First-principles data

At the GGA-PBE level, ordered SrHf0.5Ti0.5O3 (space group No. 25) ((001) biaxial strain, ε = -3%) (remark: doubtful) shows a CBM effective mass of 0.89 m_e. At the DFT-LDA level, GaSbCl (space group No. 164) (remark: doubtful: it includes the strain energy of another functional's geometry) shows a ΔE_f of -0.2 eV atom⁻¹. According to PET-OMAD-S+D3(BJ) (machine-learned potential), InB7N8 (space group Cm) has a mean atomic volume of 11 Å3/atom. At the PBE+D3(BJ) level, V2S3Se (space group P-6m2) (-1.5% biaxial strain in the (0001) plane) shows an a of 3.132 Å, a unit cell dimension c of 23.66 Å, a density of 4.577 g/cm3, a mean NN distance of 2.368 Å, a shortest S–X distance (X in the first shell) of 2.340 Å and a maximum first-shell bond length around sulfur of 2.344 Å. According to PET-OMat-S (machine-learned potential), delafossite LuAgO2 (ε_[11-20] = +1%, uniaxial) has a total energy per atom referenced to zero strain of 0.748 meV atom⁻¹ and a σ (uniaxial, tension positive) of 1.556 GPa. At the DFT-LDA level, MgSnO2 (space group P4mm) shows a CBM effective mass of 0.51 m_e. At the optB88-vdW level, NaInBr4 (space group P3m1) shows a lowest q = 0 optical phonon frequency ν_opt (minus sign if imaginary) of 29.37 cm-1. According to PET-OMAD-S (machine-learned potential), ordered Cd0.25Zn0.75Se0.125S0.625Te0.25 (space group No. 35) ((001) biaxial strain, ε = -1%) has a total energy per atom referenced to zero strain of 0.910 meV atom⁻¹ and a half-trace of the in-plane stress tensor (compression negative) of -0.661 GPa.